{"formula": "AgYSTe", "sg": "P2_1", "xc": "r²SCAN+rVV10", "hole mass (harmonic mean over directions) [m_e]": 0.478}
{"formula": "CuAgCs2O4", "sg": "Amm2", "xc": "PBEsol", "remark": "doubtful", "hole mass (harmonic mean over directions) [m_e]": 2.160}
{"formula": "Pb2BaBr3I3", "sg": "P-6", "xc": "r2SCAN", "hole mass (harmonic mean over directions) [m_e]": 0.780, "shear modulus (Hill average) [GPa]": 12.73, "Young's modulus (Hill average) [GPa]": 33.86, "highest zone-centre vibration of the computed cell [cm⁻¹]": 130.8, "Poisson's ratio (Hill average)": 0.330, "longitudinal speed of sound in a polycrystal [km/s]": 2.820}
{"formula": "K2NaLiPbO4", "sg": "Cm", "xc": "vdW-DF-cx", "remark": "doubtful", "hole mass (harmonic mean over directions) [m_e]": 3.590}
{"formula": "GeBi2S4", "sg": "R-3m", "case": "isolated sheet, 2 ML", "xc": "HSE06", "remark": "doubtful", "hole mass (harmonic mean over directions) [m_e]": 1.112}
{"formula": "Sn4HfS9Se", "sg": "Cm", "case": "isolated sheet, 2 ML", "xc": "rVV10", "hole mass (harmonic mean over directions) [m_e]": 0.305}
{"formula": "HgSe", "sg": "Pnma", "xc": "r²SCAN+D3(BJ)", "hole mass (harmonic mean over directions) [m_e]": 0.174, "experimental value": "HgSe (zinc blende, F-43m): hole mass = 0.78 m_e (single value)"}
{"formula": "Sn2Pt3SeS9", "sg": "Cm", "xc": "r²SCAN+D3(BJ)", "remark": "doubtful", "hole mass (harmonic mean over directions) [m_e]": 1.162}